First-principles data

[LDA] 2H-silicon carbide (P6_3mc, no. 186): energy relative to the R3m structure = 5.19 meV/atom